First-principles data

Crystal	Space group	Functional	Result
Cd5MgP2Cl6	#164	r2SCAN+rVV10	heat of formation -1.13 eV atom⁻¹
Fe3Rh	P4/mmm	r²SCAN	λ at the reflectance dip 480 nm; reflectance R(λ_dip) 52 %